Calculated properties

HSE predicts that RbKUF6 (space group P-31c) has a highest U on-site moment magnitude within atom-centered spheres of 1.66 Bohr magnetons. r²SCAN predicts that Ag3Hf2F14 (space group P-1) has an effective mass of holes at 45° to the b-axis of 5.3 m0, a hole eff. mass (25° from bc-plane normal) of 8.1 m0 and a m* of holes at 40° from the normal to (001) of 22 m0. r²SCAN+rVV10 gives C10H24AlN3 (space group P-1) an average volume of nitrogen atoms by Bader partitioning of 10.3 Å3, an average volume of hydrogen atoms by Bader partitioning of 6.7 Å3, an average volume of aluminum atoms by Bader partitioning of 4.7 Å3 and an average volume of carbon atoms by Bader partitioning of 9.4 Å3. r²SCAN+rVV10 predicts that NiLa₅Te₂ (space group Pbam) has a magnitude of the spin contribution to the nickel magnetic moment in the presence of SOC of 0.25 Bohr magnetons and a net spin moment μS from a spin-orbit calculation of 1.77 μB per formula unit. r²SCAN gives Ni₂Ca₃Si₃ (space group Cmcm) a number of 3d electrons per nickel atom in filled states of 8.9, an occupied Ni 3d band centre relative to EF of -2.21 eV, a number of 3p electrons per silicon atom in filled states of 3.5 and an occupied Si 3p band centre relative to EF of -2.52 eV. r²SCAN gives AuPt₂Sr₅ (space group I4/mcm) a small-sphere absorption in water over the 400–700 nm range of 35 μm²/μm³ and a small-sphere absorption in water over the 700–1350 nm range of 7.1 μm²/μm³. r²SCAN predicts that AlAuV₆ (space group Pm3̄) has an imaginary dielectric function ε2 (interband only) at 3 eV of 19 and an imaginary dielectric function ε2 (interband only) at 5 eV of 7.6. r²SCAN predicts that ZrSr₇Si₆O₂₁ (space group R3̄) has an avg. Bader charge (Sr) of 1.67 e, an avg. Bader charge (Zr) of 2.77 e, an avg. Bader charge (Si) of 3.31 e and an avg. Bader charge (O) of -1.63 e. r²SCAN+U gives Sr3CaMn2Ti2O12 (space group Cmm2) a volume of 11.3 Å³ per atom. r²SCAN+rVV10 shifted to the HSE06 gap gives TbRbTe₄ (space group P4/nbm) a n(0) of 3.00, an ion-clamped dielectric constant of 9.03, a n(589 nm) of 4.08, a long-wavelength birefringence of 0.879, a birefringence at a wavelength of 589 nm of 2.050 and an energy at which direct absorption first reaches 1 per micrometre of 1.91 eV. r²SCAN gives TiMoGe (space group Pnma) a wavelength at the reflectance minimum of 450 nm and a reflectance at the dip of 51 %. r²SCAN+rVV10 gives Bi₂CaS₄ (space group Pnma) an energy above the hull (EAH) of 23 meV/atom, a cohesive energy Ec of 3.81 eV atom⁻¹, a density of 5.54 g/cm^3 and a DFT+SOC formation energy of -0.915 eV atom⁻¹.